## VCo2Ga3 (P4/mmm)
r2SCAN meta-GGA results
ε″ (interband, 3 eV): 13
ε″ (interband, 5 eV): 9.5

## Ba3Ag2In4 (C2/m)
r2SCAN meta-GGA results
ε″ (interband, 3 eV): 11
ε″ (interband, 5 eV): 3.8

## LaPt2In (Amm2)
r2SCAN meta-GGA results
ε″ (interband, 0.5 eV): 32
ε″ (interband, 0.75 eV): 27
ε″ (interband, 1 eV): 28
ε″ (interband, 1.25 eV): 33
ε″ (interband, 1.5 eV): 28
ε″ (interband, 2 eV): 18

## La5PtSe4 (I4/mmm)
r²SCAN+rVV10 results
ε″ (interband, 3 eV): 3.5
ε″ (interband, 5 eV): 7.1

## ZrFe6Ge6 (P6/mmm)
r2SCAN meta-GGA results
ε″ (interband, 0.5 eV): 67
ε″ (interband, 0.75 eV): 51
ε″ (interband, 1 eV): 45
ε″ (interband, 1.25 eV): 31
ε″ (interband, 1.5 eV): 25
ε″ (interband, 2 eV): 25

## Ca4RhAu (C2/c)
r2SCAN meta-GGA results
ε″ (interband, 3 eV): 5.3
ε″ (interband, 5 eV): 3.7

## Au2NiAl (P4/mmm)
r2SCAN meta-GGA results
ε″ (interband, 3 eV): 14
ε″ (interband, 5 eV): 6.8

## FeIr3Al2 (P4/mmm)
r2SCAN meta-GGA results
ε″ (interband, 3 eV): 19
ε″ (interband, 5 eV): 7.9